Computed values

Calculations on LiTi3Co8Si4 [Pm-3m, #221] with OFR2 (remark: doubtful: it includes the strain energy of another functional's geometry) yield a formation energy of -0.6 eV/atom. Calculations on CdHgZn2Te4 [Pm] with HSE12 yield a calculated band gap of 1.6 eV. Calculations on CdZn7S6Te2 [P3m1, #156] with r²SCAN yield a lattice constant a of 3.981 Å and a lattice constant c of 26.13 Å. With HSE03, we obtain for a (11-20)-oriented alpha-Zr2N2S surface (3.6 Å thick) an electron affinity of 3.6 eV.